* bare (110) face of GaAs, adsorbed product of the step SiH3(NiPr2) → SiH3* + NiPr2*, adsorption density 0.74 nm⁻²: r²SCAN on r²SCAN+rVV10 geometries (remark: the product may have lower forms) adsorbate-induced VL shift vs. the surface before adsorption -0.31 eV
* pristine Rh(111), band of the antisymmetric C-H stretch of CH3 bonded to O (2 modes per cell) at the reacting site before the step OMe* → O* + CH3* (earlier: OMe is adsorbed alone), A_cell = 1.0 nm²: r²SCAN+rVV10 (remark: not checked against measurements) IIR per cell (E ⊥ surface) 0.0 km/mol
* gas-phase abstraction Si(CH3)3(N(CH3)2) + NH2 → Si(CH2)(CH3)2(N(CH3)2) + NH3: transition-state theory with Eckart tunneling on PW6B95-D3(BJ)//ωB97X-D3(BJ) log₁₀[k∞(100 °C)/(cm³ molec⁻¹ s⁻¹)] -16.0, log₁₀[k∞(200 °C)/(cm³ molec⁻¹ s⁻¹)] -15.6, log₁₀[k∞(300 °C)/(cm³ molec⁻¹ s⁻¹)] -15.3, log₁₀[k∞(400 °C)/(cm³ molec⁻¹ s⁻¹)] -15.0
* diffusion of the pair of substitutional S and a vacancy on Sc sites along the Σ5 (310)[001] symmetric tilt grain boundary in L12 Al3Sc: RPBE (remark: not checked against measurements; a lower path may exist) migration energy barrier in the [001] direction 2.12 eV
* HfO2 in Pca21, Al on Hf's site next to interstitial H, charge 0, C1 symmetry, local vibrational mode: the 2nd highest of 2, a bend or wag of H across its bond to O: HSE06 at r²SCAN's lattice harmonic vibrational wavenumber 1127 cm⁻¹
* V_O with added N near the a-SiO2/a-InGaZnO4 interface (model 2), within non-crystalline InGaZnO4, 2.3 Å from interface no. 1: HSE06 (remark: one site in one model; shallow levels aren't counted; the defect moves or rebonds away from this site; includes a wider rearrangement of the stack; a more oxidized form may be more stable) most stable defect charge state with the Fermi energy at the amorphous InGaZnO4 valence-band edge 5 e
* a-Ga-Zn-O (cation ratio Ga:Zn = 5:1), Ga atom (bonded to 4 O; 4.00 Å from the defect) at an O vacancy (charge 0; the missing O was bonded to 2 Ga and 1 Zn; nearest metals Ga at 1.3 Å, Zn at 1.8 Å, Ga at 2.4 Å, Ga at 2.9 Å and Zn at 3.5 Å): HSE06 on r²SCAN geometries (remark: such values missed their lab check; a learned potential made the glass) NQCC C_Q for Ga-71 23.8 MHz
* single C atom inserted into amorphous Ti35Al15N50, one cell, TS of the lowest-barrier percolation pathway, neighbors N–1.81 Å, Ti–2.00/2.02/2.06/2.19/2.24 Å, ZPE neglected: RPBE on rescaled r²SCAN geometries (remark: not checked against measurements; an unconverged hop may be higher; for H in metallic glasses such barriers are mostly above the measured ones; a learned potential made the glass) activation energy of permeability per atom relative to diamond 2.97 eV
* pristine Ru(0001), band of the C-H stretch of CH3 bonded to Ru and Si (the higher in wavenumber of 2 such; 2 modes per cell) at the reacting site after the step SiHMe3 → SiMe3* + H*, A_cell = 1.0 nm²: r²SCAN+rVV10 (remark: not checked against measurements; the product may have lower forms) IIR per cell (E ⊥ surface) 6.2 km/mol
* a-InGaZnO4 with OH coverage of 6.9 nm⁻², surface O atom (bonded to Zn and 2 Ga, and to Ta of the adsorbate; 0.6 Å below the adsorbate-free surface's top heavy atom) beside the adsorbed product of the step O-H* + O-Ta(NtBu)(NEt2)2* → (O)2Ta(NtBu)(NEt2)* + HNEt2 (earlier: Ta(NtBu)(NEt2)3 binds at O-H and loses NEt2 as HNEt2), adsorption density 0.86 nm⁻²: HSE06 ΔSCF on r²SCAN+rVV10 geometries (remark: its lab check passed, but had no case like this; one small patch, and a learned potential made the glass; the surface is metastable, as it has a lower form; the product may have lower forms) O 1s core ionization energy (relative to the vacuum level of the surface with no adsorbate, calibrated using one experimental peak) 535.02 eV, oxygen 1s core-electron binding energy shift (ΔCEBE) from the same level in the substrate 0.48 eV
* S out-diffusion at the Cu(100) surface, 1.7 S/nm², subsurface (2.15–4.3 Å) → surface, most stable sites: RPBE + harmonic transition-state theory on rescaled rev-vdW-DF2 geometries and vibrations (remark: not checked against measurements; the saddle leads to a state with a displaced host atom) log₁₀ rate constant (s⁻¹) at 200 °C 12.1, log₁₀ rate constant (s⁻¹) at 300 °C 12.2, log₁₀ rate constant (s⁻¹) at 400 °C 12.3
* W (wolfram) in No. 229, Ru randomly substituted for W, concentration of 12.0 per 100 host sites, no thermal vibrations, isotropic average: r²SCAN + Kubo-Greenwood on PBEsol geometries residual (zero-temperature) resistivity 36.0 μΩ cm, concentration-normalised residual resistivity of the defects 3.0 μΩ cm per % of sites
* dried amorphous SiO2, with strained, exposed Si and 1.4 free OH per nm², C atom (bonded to 3 H and C; 3.6 Å above the adsorbate-free surface's top heavy atom) of intact adsorbed AlEt3, coverage 0.69 per nm²: r²SCAN+rVV10 (remark: one small patch, and a learned potential made the glass; the surface is metastable, as it has a lower form; at best metastable, as a reacted form is lower) length of the C–H bond 1.09 Å, carbon–carbon bond length 1.54 Å
* bare InP(110) facet, reaction H2O → OH* + H* (dissociative adsorption), lateral cell area of 1.47 nm²: transition-state theory on HSE06-D3(BJ)//r²SCAN+rVV10 (remark: r2SCAN+rVV10 missed its lab check on barriers) log₁₀ of the first-order rate constant for reaction from the adsorbed state, in s⁻¹, at 400 °C 1.3
* amorphous In-Zn oxide (In:Zn = 1:1), O atom (bonded to 4 Zn; 2.79 Å from the defect) at an O vacancy holding one H (charge +1; as H on metal; the missing O was bonded to 1 In and 2 Zn; nearest metals Zn at 1.8 Å, In at 2.1 Å, Zn at 2.4 Å, Zn at 3.4 Å and Zn at 3.5 Å): r2SCAN (remark: such values missed their lab check; a learned potential made the glass; the structure isn't a minimum in HSE06) ¹⁷O quadrupolar coupling constant C_Q 3.14 MHz, asymmetry parameter of the nuclear quadrupole interaction 0.52
* the gas-phase ligand exchange Co(CH2CHCH2)(CO)3 + SiCl4 → CoCl(CO)3 + SiCl3CH2CHCH2: ωB97M-V//ωB97X-D3(BJ) (remark: not checked against measurements) H(TS) − ΣH(isolated starting reactants) at 298 K for step 1 of 2 on the singlet path 156.8 kJ/mol
* reaction MoHCp(CO)3* → MoH(CO)3* + (Cp)* on Mo(110) precovered with 9.1 NH per nm², lateral cell area: 1.75 nm²: harmonic transition-state theory on r²SCAN+rVV10//rev-vdW-DF2 (remark: the same calculation in rev-vdW-DF2 missed its lab check on clean surfaces' barriers; an adsorbed state may be short-lived; it may split as it lands; the layer has a lower arrangement that the search missed; the barrier may be far too high, as the path may not begin at the reactant's lowest pose; only an estimate, as no saddle converged; may be too fast, as any rise to the separated fragments isn't counted) log10(k1/s⁻¹), forward step, T = 200 °C -18.5, log10(k1/s⁻¹), forward step, T = 300 °C -12.7, log10(k1/s⁻¹), forward step, T = 400 °C -8.5
* beta-trisilicon tetranitride in No. 176, Os_Si center, charge +1, spin 1/2, about Cs symmetry, nucleus: Si with 4 N at 1.73 Å, 5.36 Å from the atom with the most spin, mean of 2 alike: HSE06 (remark: the isotropic part lacks core polarization) Fermi-contact hyperfine coupling a for silicon-29 -2.49 MHz, b(²⁹Si) (A∥ = a + 2b) -0.35 MHz
* monoclinic zirconium(IV) oxide, nearest-neighbor Sc_Zr–Si_Zr pair, charge -1, atom: Sc with 7 O at 2.06 to 2.33 Å, part of the defect: r²SCAN ΔSCF (remark: such values missed their lab check, which had only other elements) Sc 2p core-level binding energy shift relative to substitutional Sc on the Zr site in charge state -1 -0.01 eV, Sc 2p initial-state CLS vs. Sc_Zr (q = -1) -0.03 eV, core-hole screening contribution to the Sc 2p binding-energy shift with respect to substitutional Sc_Zr with charge -1 0.02 eV
* P-4m2 Si3Ge with 7.5×10²⁰ O atoms/cm³ occupying 6.25% of the Ge positions, ordered alloy, periodic array of neutral dopants, at the undoped r2SCAN lattice, site symmetry mm2, no spin-orbit coupling: TASK on r²SCAN geometries (remark: not checked against measurements) electron–dopant scattering potential (rms matrix element × cell volume) for states 0.57 Å⁻¹ apart and 0.21 eV from the band edge 2 eV Å³
* O vacancy close to the Ge(111)/GeO2 interface, at a depth of 1.4 Å in amorphous GeO2 from interface 1, 2-fold coordinated by Ge: HSE06 (remark: one site in one model; one charge is only metastable; not converged with the cell's size; this method missed its lab check) thermodynamic transition level ε(+2/+1) relative to the Ge valence band maximum -0.14 eV, trap depth below the Ge conduction band, +2/+1 transition 0.81 eV, (+2/+1) charge transition level above the a-GeO2 VBM 3.20 eV, trap level (+2/+1) below EC of a-GeO2 1.99 eV, thermodynamic transition level ε(+1/0) relative to the Ge valence band maximum -1.52 eV, trap depth below the Ge conduction band, +1/0 transition 2.18 eV
* zinc-blende GeSi, Ta_Si center: DD-RSH-CAM full width at half maximum of the emission band at room temperature for hole capture at charge -1 0.18 eV
* bare Ag(111), ordered monolayer of the amine C4H11N (R-NH2 → RNH2*, R = butyl), 5.56 molecules per nm², 2 per cell: optB88-vdW on rev-vdW-DF2 geometries (remark: not checked against measurements; not every molecule is bonded to the surface) ΔE_rxn per molecule (vs uncoated surface + gas, negative if favourable) -0.99 eV
* an extra Ni atom in amorphous GeSe, mean over cells' lowest sites: DD-PBE0 on r²SCAN geometries (remark: not checked against measurements; a learned potential made the glass; charge or spin leaves the guest in some cells) charge-state transition level (+2/+1) referenced to the VBM 0.35 eV, charge-state transition level (+1/0) referenced to the VBM 0.49 eV